Calculated properties

## CoPtGeSi [Pmn21], (100) surface, 7.0 Å film
PET-OMat-S (machine-learned potential) results
specific surface energy: 1.54 J m-2

## ZnHgSeTe (11$\bar{2}$0) [P3m1, No. 156], 4.3 Å thick film
r2SCAN results
ionisation energy: 5.87 eV

## AgP$_2$BiSe$_6$ [R$\bar{3}$, No. 148], isolated sheet, 1-layer
PBE+D3(BJ) results
remark: doubtful
electron affinity (EA): 4.16 eV

## AlGa$_2$InSb$_4$ [Pmm2, No. 25], neutral gallium on the antimony site (next to 2 Al and 2 Ga), biaxially strained by -1.6% in the (001) plane (tetragonal {001}), cell of 32 atoms, relative to the elemental phases
r2SCAN results
remark: doubtful: it includes the strain energy of another functional's geometry
E$_{form}$: 1.62 eV